Computed values

## a-SiO₂ (4.1 Si-CH₃/nm²), surface C atom (bonded to 3 H; 1.0 Å below the adsorbate-free surface's top heavy atom) beside reacted OH (bonded to the surface, from which CH3 came loose), adsorbate coverage of 0.69 per nm²
r2SCAN on r2SCAN+rVV10 geometries results
remark: one small patch, and a learned potential made the glass; other products may be lower; less sure, as electrons probably drifted into a level that the hole pulls down
Bader charge of C (with the core hole, counting its charge): -0.77 e
local spin moment of C (with the core hole): 0.66 μB